## amorphous InGaZnO4 quenched at 270 K/ps, Ga atom (bonded to 4 O; 3.54 Å from the defect) at an O vacancy (charge +2; the missing O was bonded to 3 In and 1 Ga; nearest metals In at 2.2 Å, In at 2.3 Å, Ga at 2.3 Å, In at 2.7 Å and In at 3.4 Å)
LAK on r²SCAN geometries results
remark: such values missed their lab check; a learned potential made the glass; the structure isn't a minimum in HSE06
quadrupole coupling C_Q of ⁷¹Ga: -17.4 MHz

## the aqueous conversion of [Ni(NH3)4(H2O)2]²⁺ (octahedral, triplet) to [Ni(NH3)4]²⁺ (square planar, singlet), balanced by liquid water
PBE0-D3(BJ)/SMD//B3LYP-D4 with no outer waters results
remark: not checked against measurements
standard Gibbs energy change at 25 °C: 46.5 kJ/mol

## antipolar orthorhombic (Pbca) HfO2 with Zr on 75% of the cation sites, with the dopants filling adjacent cation planes in turn, normal to the polar phase's a axis, relaxed lattice, Zr24Hf8O64 simulation cell
r²SCAN+rVV10 results
shortest edge of the pseudocubic cell: 5.022 Å
middle edge of the pseudocubic cell: 5.074 Å
longest edge of the pseudocubic cell: 5.250 Å

## monoclinic HfO2 [P21/c], Va(Hf) defect, charge +1, spin 1/2, about C1 symmetry, nucleus: O with 3 Hf at 2.08 to 2.19 Å and 1 O at 2.19 Å, 2.19 Å from the atom with the most spin
PBEsol on HSE06 geometries results
remark: a lower, rearranged state exists; the state is in doubt
isotropic ¹⁷O hyperfine coupling a: -37.6 MHz
axial ¹⁷O hyperfine coupling b (A∥ = a + 2b): -44.9 MHz
quadrupole coupling eQVzz/h of ¹⁷O: -4.72 MHz
net spin on the atom (in its Voronoi cell): 0.291 electrons

## a-InGaZnO (In:Ga:Zn = 4:2:3), O atom (bonded to 2 In and 1 Ga at 1.81 to 2.17 Å), pristine structure from quench run 3
r²SCAN results
remark: such values missed their lab check; a learned potential made the glass
quadrupole coupling C_Q of ¹⁷O: 4.97 MHz
field-gradient asymmetry η: 0.74

## N vacancy near the interface of a SiO2 layer on the polar faces of GaN, d = 1.3 Å from interface 1 into GaN, (0001) Ga-face of GaN abutting SiO2, NN: 4 Ga
HSE06 results
remark: one site in one model; the defect moves or rebonds away from this site; includes a wider rearrangement of the stack; this method missed its lab check; includes rebonding
vertical level above valence band of GaN (charge 0 to -1): 3.84 eV
relaxation energy after the vertical transition (charge 0 to -1): 0.81 eV
vertical level above valence band of GaN (charge -1 to 0): 2.03 eV
relaxation energy after the vertical transition (charge -1 to 0): 0.99 eV
mass-weighted displacement ΔQ between the charge states (0/-1): 3.6 amu^½ Å

## clean Ru(0001), surface Ru atom (bonded to 9 Ru, and to N of the adsorbate; 0.1 Å above the adsorbate-free surface's top heavy atom) beside intact adsorbed NF3, surface coverage 0.99 nm⁻²
r²SCAN+rVV10 results
remark: at best metastable, as a reacted form is lower
shortest bond length Ru-Ru: 2.67 Å
longest bond length Ru-Ru: 2.73 Å
bond length Ru-N (to the adsorbate): 2.04 Å

## HfO2/SiO2 on Si(001) (model 2), Si atom (bonded to 4 O at 1.60 to 1.64 Å; 2.1 Å into the amorphous SiO2 from the SiO2/HfO2 interface nearest the channel's lower face) in a stack
PBEsol ΔSCF on HSE06 geometries results
remark: atoms' shifts narrowly missed their lab check; one small model of the interface; the frozen core made Si's shifts 12% too large in test molecules; includes this model's interface dipole
core-level Si 2p binding-energy shift (relative to the mean line inside the Si): 2.92 eV
initial-state part of the Si 2p shift (relative to the mean line inside the Si): 0.82 eV
final-state (screening) part of the Si 2p shift (relative to the mean line inside the Si): 2.10 eV

## one additional H atom incorporated in an amorphous Pd80Si20 matrix, avg. over cells, w/o tunneling
r²SCAN + harmonic transition-state theory results
remark: this method missed its lab check on diffusion barriers; for H in metallic glasses such barriers are mostly above the measured ones; a learned potential made the glass; may be off by several orders of magnitude
log10 of the diffusivity in m²/s (25 °C): -13.3
log10 of the diffusivity in m²/s (100 °C): -12.0
log10 of the diffusivity in m²/s (400 °C): -9.7

## alpha-quartz SiO2 [P3221], Al on Si's site, charge +1, spin 1, about C2 symmetry, nucleus: O with 1 Si at 1.60 Å and 1 Al at 1.67 Å, 2.79 Å from the atom with the most spin, mean of 2 alike
HSE06 results
remark: HSE06, which gave the structure, may spread the hole too far
principal ¹⁷O hyperfine value (smallest in size): -1.93 MHz
principal ¹⁷O hyperfine value (middle in size): 5.46 MHz
principal ¹⁷O hyperfine value (largest in size): -16.0 MHz
core-polarization part of the isotropic ¹⁷O hyperfine coupling: 8.04 MHz

## clean W(110), H2O adsorbed on a full inhibitor layer of bis(dimethylamino)dimethylsilane (bound by SiMe2(NMe2)2 → SiC4H12N* + C2H6N*; 1.3 per nm²), supercell area of 1.48 nm²
r²SCAN+rVV10 results
change in the cell's dipole moment on adsorption (positive if its positive end points outward): 0.07 e Å
change in work function on adsorption: -0.08 eV
zero-point correction to the adsorption energy: 0.08 eV
harmonic entropy of adsorption (250 °C, 1 bar): -146 J/(mol K)

## Al(C2H5)3Cl* + TiCl3* → Al(C2H5)2Cl* + Ti(C2H5)Cl3* on Al3Ti(110) (Al termination)
harmonic transition-state theory on optB88-vdW//rev-vdW-DF2 results
remark: the same calculation in rev-vdW-DF2 missed its lab check on barriers
log10 of the forward rate constant in s⁻¹ (200 °C, per site at unit coverages): 8.0
log10 of the forward rate constant in s⁻¹ (300 °C, per site at unit coverages): 8.6
log10 of the forward rate constant in s⁻¹ (400 °C, per site at unit coverages): 9.1
log10 of the backward rate constant in s⁻¹ (300 °C, per site at unit coverages): 5.2